1. Al2GaInN4 (I-42m), (001) plane strained biaxially by -2.4%: PET-OMat-S (machine-learned potential) (remark: without LO-TO splitting) highest phonon wavenumber at q = 0 (without LO–TO splitting) 670 cm-1